DFT results

Within r2SCAN+rVV10, In₃Mg₂As₃ in P4mm (remark: doubtful) is found to have a DOS near EF (about ±0.2 eV) of 0.321 states/eV per atom.
Within PBEsol, AlGaCu in Pmmm is found to have a DOS near EF (about ±0.2 eV) of 0.327 states/eV per atom and a mean Fermi speed of 10.35 10⁵ m/s.